Simulation summary

Compound  Space group  System  Functional  Result
trigonal Li2Pt2Ti2O9  P-3c1, No. 165  -  DFT (r2SCAN)  density 6.83 g/cm^3; energy relative to competing phases 29 meV per atom; energy of cohesion 5.33 eV atom⁻¹
FeAl3O6  R3  ion: Cu, by: interstitial, directions: 1  a learned potential (on structures that it relaxed and DFT didn't)  MLIP migration barrier of interstitial Cu along the lowest-energy path 1.17 eV
rhombohedral Pt2AgCd  R-3m, No. 166  -  r2SCAN+rVV10  elastic shear modulus 53 GPa; elastic modulus 144 GPa
(010)-oriented triclinic Y23Fe8SbO48 surface  P1, No. 1  -  DFT (r2SCAN)  surface formation energy 0.69 J m⁻²